With r²SCAN, we obtain for an O vacancy with added F near the interface of monoclinic HfO₂(001) on amorphous SiO₂ (1.5 Å into the monoclinic HfO2 from interface 1) (remark: one site in one model; not checked against measurements) an E_b(F) at constant q = +1 (vs. free F atom, E_b > 0 means bound) of 7.53 eV, an E_b(F) at constant q = 0 (vs. free F atom, E_b > 0 means bound) of 6.47 eV, an E_b(F) at constant q = -1 (vs. free F atom, E_b > 0 means bound) of 7.22 eV and a binding energy (positive if bound) relative to a free F atom (Fermi level at the CBM of monoclinic HfO2) of 7.19 eV.
Calculations on a surface Si atom (bonded to H and 3 N; 0.3 Å below the adsorbate-free surface's top heavy atom) beside reacted SiH3(NiPr2) (split into C6H14NSi (on N and Si), H (on Si) and 2 × H (on N)) on bare (0001) β-Si₃N₄ (coverage 0.67 per nm²) with r²SCAN+rVV10 (remark: the surface is metastable, as it has a lower form; other products may be lower) yield a bonded Si–H distance of 1.45 Å, a minimum Si–N bond length of 1.70 Å and a maximum Si–N bond length of 1.78 Å.
With rev-vdW-DF2//r²SCAN+rVV10, we obtain for the reaction O-GaMe2* + H2O → O-GaMe(OH)* + CH4 (co-reactant's ligand exchange; following O-H* + GaMe3 → O-GaMe2* + CH4; the grafted Ga is bonded to one O and one OH of the surface) on OH-covered bixbyite In₂O₃(111), bridging OH site density 3.4 per nm² (1.78 nm² cell) (remark: r2SCAN+rVV10 missed its lab check on barriers; the barrier may be largely the molecule's release from another site) a forward activation energy, maximum minimum-to-transition-state rise of 1.28 eV and an apparent barrier referenced to separated reactants of 0.34 eV.
Calculations on Mg_Hf–Ti_Hf in ferroelectric orthorhombic hafnium oxide (charge -1, spin 1/2, about C1 symmetry, nucleus: Ti with 7 O at 1.78 to 2.52 Å, part of the defect, 3.53 Å from the atom with the most spin) with HSE (remark: this charge is never the stable one; the electron may be partly the host's own) yield a ∫(ρ↑ − ρ↓) dV over the atom's Voronoi cell of -0.001 electrons and a d-orbital spin population in the atom's PAW sphere of -0.001 electrons.